formula & symmetry & functional & formation energy [eV/atom] \\
\hline
orthorhombic ZnPbSSe & Pmm2 & PET-OMAD-S (machine-learned potential) & -0.4 \\
V2NbC3 & P-3m1 & r²SCAN+D3(BJ) & -0.6 \\